## CuTi2O10P2 in P21/c
r2SCAN shifted to the HSE06 gap results
refractive index at 589 nm in a direction 50° from the a axis: 1.81
index of refraction along b at a wavelength of 589 nm: 1.88
n at 589 nm along the indicatrix axis 22° from the crystallographic c axis: 2.01

## NiGe4 in P4/mmm
r2SCAN+rVV10 results
L* value: 85
CIE a*: -3
b* coordinate in CIELAB colour space: 2
CIELAB chroma C*: 4

## C10H18O10Sr in P-1
r2SCAN+rVV10 results
effective electron mass at 2° to the a direction: 6.1 mₑ

## GaZn3Ir2Ca2 in Cm
DFT (r2SCAN) results
average volume per atom: 19.0 Å3/atom